- AlGa2P3 (P3m1, trigonal), neutral aluminum vacancy (site 1 of 2), 36-atom cell, chemical potentials of the pure elements: rSCAN (remark: doubtful: it includes the strain energy of another functional's geometry) formation enthalpy 5.54 eV
- Rh2LiSi2 (P4/mbm, tetragonal), neutral rhodium vacancy, 30-atom cell, chemical potentials of the pure elements: PBE formation enthalpy 2.36 eV